Simulation summary

formula	space group	theory	hole effective mass m$_{h}$* in the (001) plane [m_0]	c-axis hole mass m$_{h}$,c [m_0]
Rb$_{4}$MgAs$_{2}$	#166	r2SCAN+rVV10	2.4	14